According to rev-vdW-DF2, a 2-atom Co cluster on α-cristobalite SiO2(101) with 4.9 single silanols per nm² (lowest form found, unreacted with the surface) (remark: the same calculation in r2SCAN+rVV10 missed its lab check) has an Eb = [n E_adatom/slab − E_cluster/slab − (n − 1) E_slab]/n of 1.25 eV, an energy required to detach a single atom from the cluster onto the bare surface as an isolated adatom of 2.51 eV, a formation energy per atom relative to the bulk metal of 3.27 eV and an average energy per atom needed to remove all atoms of the cluster from the surface to vacuum as free atoms of 1.90 eV.
According to r2SCAN+rVV10, the clean m-ZrO2(-111) surface with an adsorbed W_4 cluster (lowest form found, unreacted with the surface) (remark: this method missed its lab check; rests on an intact structure that is metastable against reacting with the surface) has an Eb = [n E_adatom/slab − E_cluster/slab − (n − 1) E_slab]/n of 2.69 eV, an energy required to detach a single atom from the cluster onto the bare surface as an isolated adatom of 4.14 eV and an energy to split into supported clusters of 2 and 2 atoms of 4.82 eV.
According to r2SCAN+rVV10, a 6-atom Re cluster on β-Si3N4(10-10) with 4.5 NH2 and 4.5 NH per nm² (lowest form found, unreacted with the surface) (remark: this method missed its lab check; may include a change of the surface itself) has an Eb = [n E_adatom/slab − E_cluster/slab − (n − 1) E_slab]/n of 4.18 eV, a formation energy per atom relative to the bulk metal of 3.02 eV and an average energy per atom needed to remove all atoms of the cluster from the surface to vacuum as free atoms of 4.94 eV.
At the HSE06+D3(BJ)//r2SCAN+rVV10 level, Zn_6 supported on Si(100)(2×1)-H, two H per dimer (one on each dimer atom) (lowest form found, unreacted with the surface) (remark: the same calculation in r2SCAN+rVV10 missed its lab check; a larger cell may hold a lower, longer shape; rests on an intact structure that is metastable against reacting with the surface) shows an Eb = [n E_adatom/slab − E_cluster/slab − (n − 1) E_slab]/n of 0.05 eV, an average energy per atom needed to remove all atoms of the cluster from the surface to vacuum as free atoms of 0.49 eV and an energy to split into supported clusters of 4 and 2 atoms of 0.30 eV.
At the r2SCAN+rVV10 level, the clean distorted cubic TaN(100) surface with an adsorbed Zn_6 cluster (lowest form found, unreacted with the surface) (remark: this method missed its lab check; a larger cell may hold a lower, longer shape; the slab's magnetism may be an artefact; a soft, vacancy-free slab, unlike the real crystal) shows an Eb = [n E_adatom/slab − E_cluster/slab − (n − 1) E_slab]/n of 0.46 eV, an energy required to detach a single atom from the cluster onto the bare surface as an isolated adatom of 0.65 eV, a formation energy per atom relative to the bulk metal of 0.42 eV, an average energy per atom needed to remove all atoms of the cluster from the surface to vacuum as free atoms of 1.27 eV, an energy to split into supported clusters of 4 and 2 atoms of 1.24 eV and an energy to split into supported clusters of 3 and 3 atoms of 1.02 eV.
According to DFT-PBEsol, an adsorbed Ni5 cluster on otherwise adsorbate-free wurtzite ZnO(10-10) (lowest form found, unreacted with the surface) (remark: the same calculation in r2SCAN+rVV10 missed its lab check; the intact adatom is only metastable) has an Eb = [n E_adatom/slab − E_cluster/slab − (n − 1) E_slab]/n of 1.02 eV and an energy required to detach a single atom from the cluster onto the bare surface as an isolated adatom of 1.65 eV.
At the RPBE level, a supported Zn_6 cluster on bare RuO2(110) (lowest form found, unreacted with the surface) (remark: the same calculation in r2SCAN+rVV10 missed its lab check; the slab's magnetism may be an artefact) shows an Eb = [n E_adatom/slab − E_cluster/slab − (n − 1) E_slab]/n of 0.27 eV, an energy required to detach a single atom from the cluster onto the bare surface as an isolated adatom of 0.01 eV, a formation energy per atom relative to the bulk metal of -0.03 eV, an average energy per atom needed to remove all atoms of the cluster from the surface to vacuum as free atoms of 0.78 eV, an energy to split into supported clusters of 4 and 2 atoms of -0.74 eV and an energy to split into supported clusters of 3 and 3 atoms of -0.51 eV.
At the r2SCAN+rVV10 level, a 2-atom Zn cluster on TiN(111) terminated by a complete O layer at the positions of the next N layer (lowest form found, unreacted with the surface) (remark: this method missed its lab check; an idealized termination) shows an Eb = [n E_adatom/slab − E_cluster/slab − (n − 1) E_slab]/n of 0.57 eV, an energy required to detach a single atom from the cluster onto the bare surface as an isolated adatom of 1.15 eV, a formation energy per atom relative to the bulk metal of 0.95 eV and an average energy per atom needed to remove all atoms of the cluster from the surface to vacuum as free atoms of 0.74 eV.
According to r2SCAN+rVV10, a cluster of 6 Sb atoms on a MoSe2 monolayer (lowest form found, unreacted with the surface) (remark: this method missed its lab check) has an Eb = [n E_adatom/slab − E_cluster/slab − (n − 1) E_slab]/n of 2.10 eV, an energy required to detach a single atom from the cluster onto the bare surface as an isolated adatom of 2.55 eV, an average energy per atom needed to remove all atoms of the cluster from the surface to vacuum as free atoms of 2.37 eV, an energy to split into supported clusters of 4 and 2 atoms of 1.35 eV and an energy to split into supported clusters of 3 and 3 atoms of 2.51 eV.
According to RPBE, a 2-atom Al cluster on Mo(110), with half a layer of O in threefold hollows (2×1) (lowest form found, including any reaction with the surface) (remark: the same calculation in r2SCAN+rVV10 missed its lab check; it reacts with the surface, and a lower structure may well be missing) has an Eb = [n E_adatom/slab − E_cluster/slab − (n − 1) E_slab]/n of 0.56 eV, a formation energy per atom relative to the bulk metal of -0.18 eV and an average energy per atom needed to remove all atoms of the cluster from the surface to vacuum as free atoms of 3.34 eV.
According to r2SCAN+rVV10, Nb 5-mer on clean Ge(100) reconstructed p(2×2) with buckled dimers (lowest form found, unreacted with the surface) (remark: this method missed its lab check; may include a change of the surface itself; an atom lies within the surface; rests on an intact structure that is metastable against reacting with the surface) has an Eb = [n E_adatom/slab − E_cluster/slab − (n − 1) E_slab]/n of 0.14 eV and an energy required to detach a single atom from the cluster onto the bare surface as an isolated adatom of -0.53 eV.
According to r2SCAN+rVV10, 4-atom manganese cluster on the (0001) surface of titanium (lowest form found, unreacted with the surface) (remark: this method missed its lab check; rests on an intact structure that is metastable against reacting with the surface; the slab's magnetism may be an artefact; its magnetic state differs between methods) has an Eb = [n E_adatom/slab − E_cluster/slab − (n − 1) E_slab]/n of 0.12 eV, an energy required to detach a single atom from the cluster onto the bare surface as an isolated adatom of 0.12 eV, an average energy per atom needed to remove all atoms of the cluster from the surface to vacuum as free atoms of 3.21 eV and an energy to split into supported clusters of 2 and 2 atoms of 0.23 eV.
According to r2SCAN+rVV10, a cluster of 5 Nb atoms on a WS2 monolayer (lowest form found, unreacted with the surface) (remark: this method missed its lab check; the intact adatom is only metastable) has an Eb = [n E_adatom/slab − E_cluster/slab − (n − 1) E_slab]/n of 2.18 eV and an energy required to detach a single atom from the cluster onto the bare surface as an isolated adatom of 3.03 eV.
At the rev-vdW-DF2 level, a cluster of 5 Sb atoms on a MoTe2 monolayer (lowest form found, unreacted with the surface) (remark: the same calculation in r2SCAN+rVV10 missed its lab check) shows an Eb = [n E_adatom/slab − E_cluster/slab − (n − 1) E_slab]/n of 1.86 eV, an energy required to detach a single atom from the cluster onto the bare surface as an isolated adatom of 1.36 eV, an average energy per atom needed to remove all atoms of the cluster from the surface to vacuum as free atoms of 2.44 eV and an energy to split into supported clusters of 3 and 2 atoms of 2.06 eV.
At the r2SCAN+rVV10 level, 6-atom zinc cluster on the (111) surface of aluminum (lowest form found, unreacted with the surface) (remark: this method missed its lab check; a larger cell may hold a lower, longer shape) shows an Eb = [n E_adatom/slab − E_cluster/slab − (n − 1) E_slab]/n of 0.42 eV, an energy required to detach a single atom from the cluster onto the bare surface as an isolated adatom of 0.57 eV, a formation energy per atom relative to the bulk metal of 0.31 eV, an average energy per atom needed to remove all atoms of the cluster from the surface to vacuum as free atoms of 1.38 eV, an energy to split into supported clusters of 4 and 2 atoms of 0.77 eV and an energy to split into supported clusters of 3 and 3 atoms of 0.78 eV.
At the RPBE level, a supported Zn_5 cluster on bare ZrN(100) (lowest form found, unreacted with the surface) (remark: the same calculation in r2SCAN+rVV10 missed its lab check; a larger cell may hold a lower, longer shape) shows an Eb = [n E_adatom/slab − E_cluster/slab − (n − 1) E_slab]/n of 0.25 eV, a formation energy per atom relative to the bulk metal of 0.36 eV, an average energy per atom needed to remove all atoms of the cluster from the surface to vacuum as free atoms of 0.38 eV and an energy to split into supported clusters of 3 and 2 atoms of 0.54 eV.